Computed values

Formula & System & Method & Remark & ¹⁷O NMR quadrupolar coupling parameter C_Q [MHz] \\
\hline
InGaZnO4 in a low-density amorphous state at 5.24 g/cm³ & O atom (bonded to 1 In, 1 Ga and 1 Zn; 3.76 Å from the defect) at an O vacancy (charge 0; the missing O was bonded to 2 In and 2 Zn; nearest metals In at 1.5 Å, Zn at 2.3 Å, In at 2.3 Å, Zn at 3.3 Å and Ga at 3.4 Å) & LAK on r2SCAN geometries & such values missed their lab check; a learned potential made the glass & 4.33 \\